the cleavage of the B–O bond in the borosilicate glass model cluster B(OH)F-OSi(OH)3 by aqueous HF (microsolvated by 3 extra waters, 1 mol/L etchant, associative route) was studied in ωB97M-V/SMD//B3LYP-D4 (remark: this method missed its lab check), where its Gibbs free energy barrier at 25 °C (largest rise from the reactants or any preceding minimum, including off-path minima) equals 44.9 kJ mol⁻¹ and its decadic logarithm of the Eyring–Polanyi rate per bond in s⁻¹ at 25 °C with etchant at 1 mol dm⁻³ equals 4.9.
Within ωB97M-V/SMD//B3LYP-D4, the aqueous cleavage of the Si-N bond of Si(NH2)2F-NHSiH3 (a cluster model of silicon nitride) by HF2⁻ (1 further explicit water, etchant at 1 mol/L, associative path) (remark: this method missed its lab check; probably overstates the barrier, as another protonated group would leave first; with so few waters the separated reactants lie too high, so the etchant seems too reactive; ωB97M-V's Si-N barriers are far below those from measured etch rates) is found to have an activation free energy at 25 °C (largest rise from the reactants or any earlier minimum) of 47.8 kJ mol⁻¹ and a decadic logarithm of the Eyring–Polanyi rate per bond in s⁻¹ at 25 °C with etchant at 1 mol dm⁻³ of 4.4.
Within LC-ωPBE-D3(BJ)/SMD//B3LYP-D4, the aqueous GeH3-H + OH⁻ reaction (Ge-H bond broken) (microsolvated by 3 extra waters, 1 mol/L etchant, associative route) (remark: this method missed its lab check; rough, as its top isn't a saddle; ωB97M-V's barriers for Ge and SiGe are far above those from measured etch rates) is found to have an activation free energy at 25 °C (largest rise from the reactants or any earlier minimum) of 124.5 kJ mol⁻¹ and a decadic logarithm of the Eyring–Polanyi rate per bond in s⁻¹ at 25 °C with etchant at 1 mol dm⁻³ of -9.0.
water attack on a Si(OH)3-C(SiH3)3 cluster representing SiC or SiCO with Si–C bond rupture in aqueous medium (extra explicit H2O: 3, medium: pure water, mechanism: direct with no adduct) was studied in ωB97M-V/C-PCM//B3LYP-D4 (remark: this method missed its lab check), where its activation free energy at 25 °C (largest rise from the reactants or any earlier minimum) equals 134.5 kJ mol⁻¹ and its log10(k_Eyring/s⁻¹) per bond at 25 °C in pure water equals -10.8.
Within PBE0-D3(BJ)/SMD//B3LYP-D4, the aqueous cleavage of the Si-C bond of Si(OH)3-CH=CH2 (a cluster model of a low-k film, as made or after a plasma) by OH⁻ (microsolvated by 3 extra waters, 1 mol/L etchant, associative route) (remark: this method missed its lab check; B3LYP-D4 and ωB97M-V disagree, so the saddle may be misplaced) is found to have an activation free energy at 25 °C (largest rise from the reactants or any earlier minimum) of 114.7 kJ mol⁻¹ and a decadic logarithm of the Eyring–Polanyi rate per bond in s⁻¹ at 25 °C with etchant at 1 mol dm⁻³ of -7.3.
Within ωB97M-V/SMD//B3LYP-D4, the Ge(OH)3-SnH3 + HO2⁻ reaction in aqueous solution (Ge–Sn bond oxidation, GeSn cluster model) (3 extra explicit H2O, [etchant] = 1 M, multistep oxidation pathway) (remark: this method missed its lab check) is found to have an activation free energy at 25 °C (largest rise from the reactants or any earlier minimum) of 58.8 kJ mol⁻¹, a decadic logarithm of the Eyring–Polanyi rate per bond in s⁻¹ at 25 °C with etchant at 1 mol dm⁻³ of 2.5 and a decimal logarithm of the second-order Eyring rate coefficient per bond in dm³ mol⁻¹ s⁻¹ at 25 °C and infinite dilution of 2.5.
the H3PO4-assisted attack of water on Si(OH)3-OGa(OH)2(H2O) (a cluster representing gallium silicate) that breaks the Si–O bond in aqueous solution (microsolvated by 3 extra waters, 1 mol/L etchant, associative route) was studied in r2SCAN-D4/SMD//B3LYP-D4 (remark: this method missed its lab check; the metal has fewer neighbors than in many solids, so may react far more easily than its film; the metal may hold too few waters; forms with a further bridge, which can be much lower, were left out), where its activation free energy at 25 °C (largest rise from the reactants or any earlier minimum) equals 77.6 kJ mol⁻¹ and its decadic logarithm of the Eyring–Polanyi rate per bond in s⁻¹ at 25 °C with etchant at 1 mol dm⁻³ equals -0.8.
Within ωB97M-V/C-PCM//B3LYP-D4, the aqueous cleavage of the Si-O bond of Si(CH3)3-OSiH3 (a cluster model of a low-k organosilicate) by water (helped by H2SO4) (3 further explicit waters, etchant at 1 mol/L, its parts already together, an alternative to the lowest path found, direct path with no adduct) (remark: this method missed its lab check) is found to have an activation free energy at 25 °C (largest rise from the reactants or any earlier minimum) of 90.8 kJ mol⁻¹.
the aqueous-phase oxidation of SiH2(OH)-SnH3 (a model cluster for SiGeSn) with H2O2 at the Si-Sn bond (3 extra explicit H2O, [etchant] = 1 M, multistep oxidation pathway) was studied in r2SCAN-D4/SMD//B3LYP-D4 (remark: this method missed its lab check; a lower path may exist), where its activation free energy at 25 °C (largest rise from the reactants or any earlier minimum) equals 49.0 kJ mol⁻¹ and its decadic logarithm of the Eyring–Polanyi rate per bond in s⁻¹ at 25 °C with etchant at 1 mol dm⁻³ equals 4.2.
Within r2SCAN-D4/SMD//B3LYP-D4, OH⁻ attack on a Si(CH3)(NH2)2-NHSiH3 cluster representing SiCN with Si–N bond rupture in aqueous medium (microsolvated by 3 extra waters, 1 mol/L etchant, associative route) (remark: this method missed its lab check; ωB97M-V's Si-N barriers are far below those from measured etch rates) is found to have an activation free energy at 25 °C (largest rise from the reactants or any earlier minimum) of 63.6 kJ mol⁻¹ and a decadic logarithm of the Eyring–Polanyi rate per bond in s⁻¹ at 25 °C with etchant at 1 mol dm⁻³ of 1.7.
Within PBE0-D3(BJ)/SMD//B3LYP-D4, the aqueous cleavage of the Ti-N bond of Ti(OOH)(OH)2-NHTi(OH)3 (a cluster model of titanium nitride in peroxide) by HCl (1 M pre-complexed etchant, +3 explicit H2O, new metal-ligand bond forms first) (remark: this method missed its lab check; the metal has fewer neighbors than in many solids, so may react far more easily than its film; the metal may hold too few waters; ωB97M-V's barriers on metals are below measured ones; forms with a further bridge, which can be much lower, were left out) is found to have an activation free energy at 25 °C (largest rise from the reactants or any earlier minimum) of 40.8 kJ mol⁻¹ and a log10 of the per-bond transition state theory rate in s⁻¹ at 25 °C with 1 M preformed etchant complex of 5.6.
Within r2SCAN-D4/SMD//B3LYP-D4, the aqueous cleavage of the Si-F bond of Si(OSiH3)3-F (a cluster model of fluorinated SiO2) by water (helped by NH4⁺) (explicit solvation by 3 further H2O, 1 mol dm⁻³ etchant, associative mechanism as an alternative to the lowest route found) (remark: this method missed its lab check) is found to have an activation free energy at 25 °C (largest rise from the reactants or any earlier minimum) of 76.4 kJ mol⁻¹.
HF2⁻ attack on a SiF3-SnH3 cluster representing SiGeSn with Si–Sn bond rupture in aqueous medium (microsolvated by 3 extra waters, 1 mol/L etchant, associative route) was studied in PBE0-D3(BJ)/SMD//B3LYP-D4 (remark: this method missed its lab check; rough, as its top isn't a saddle), where its activation free energy at 25 °C (largest rise from the reactants or any earlier minimum) equals 28.1 kJ mol⁻¹ and its decadic logarithm of the Eyring–Polanyi rate per bond in s⁻¹ at 25 °C with etchant at 1 mol dm⁻³ equals 7.9.
the aqueous cleavage of the Si-O bond of Si(OH)2-O in the ring Si(OH)2O(SiH2O)3 (a cluster model of SiO2) by acid hydrolysis with H3O⁺ (microsolvated by 3 extra waters, 1 mol/L etchant, associative route) was studied in LC-ωPBE-D3(BJ)/SMD//B3LYP-D4 (remark: this method missed its lab check; probably too high, as the hydronium must stay beside the bond), where its activation free energy at 25 °C (largest rise from the reactants or any earlier minimum) equals 87.8 kJ mol⁻¹ and its decadic logarithm of the Eyring–Polanyi rate per bond in s⁻¹ at 25 °C with etchant at 1 mol dm⁻³ equals -2.6.
the cleavage by aqueous H3PO4 of the Hf–N bond in a Hf(OH)3-NHHf(OH)3 cluster modeling the oxidized surface of hafnium nitride (3 additional explicit water molecules, 1 M etchant, pathway in which the metal first binds the incoming group) was studied in PBE0-D3(BJ)/SMD//B3LYP-D4 (remark: this method missed its lab check; rough, as its top isn't a saddle; the metal has fewer neighbors than in many solids, so may react far more easily than its film; the metal may hold too few waters; ωB97M-V's barriers on metals are below measured ones; forms with a further bridge, which can be much lower, were left out), where its activation free energy at 25 °C (largest rise from the reactants or any earlier minimum) equals 65.7 kJ mol⁻¹ and its decadic logarithm of the Eyring–Polanyi rate per bond in s⁻¹ at 25 °C with etchant at 1 mol dm⁻³ equals 1.3.
Si-N bond breaking by H2O (H3PO4-assisted, aqueous, Si3N4 cluster model Si(OH)2F-NHSiH3) (microsolvated by 3 extra waters, 1 mol/L etchant, associative route) was studied in r2SCAN-D4/SMD//B3LYP-D4 (remark: this method missed its lab check; ωB97M-V's Si-N barriers are far below those from measured etch rates), where its activation free energy at 25 °C (largest rise from the reactants or any earlier minimum) equals 32.0 kJ mol⁻¹ and its decadic logarithm of the Eyring–Polanyi rate per bond in s⁻¹ at 25 °C with etchant at 1 mol dm⁻³ equals 7.2.